r2SCAN gives Rh3Tl2S2 (R-3m) a Drude plasma energy of 3.0 eV, a square root of the mean-square Fermi velocity of 0.32 ×10⁶ m/s, a logarithmic average phonon frequency ω_log of 12 meV, an Allen–Dynes root-mean-square phonon frequency ω2 of 16 meV, an EPC constant λ × second moment of the phonon energy ⟨ω²⟩ of 180 meV² and a phonon energy at which the cumulative electron-phonon coupling λ(ω) reaches half its total of 10 meV.
r2SCAN gives YMg2ZrAu4 (P4/mmm) a plasma energy ħω_p along a of 5.5 eV and a plasma energy along the c axis of 5.7 eV.
r2SCAN predicts that Sc2NiAg (P4/mmm) has a plasma energy ħω_p along a of 5.6 eV and a plasma energy along the c axis of 5.5 eV.
PBEsol + spin-orbit coupling gives ZrSn2 (Fddd) a Drude plasma energy of 4.5 eV, a square root of the mean-square Fermi velocity of 0.71 ×10⁶ m/s, a total density of states at EF (spin up + spin down) of 0.35 per eV per atom, a λep of 0.26, a transport electron-phonon coupling constant of 0.27 and a phonon energy at 50% of the integrated transport EPC strength λtr of 15 meV.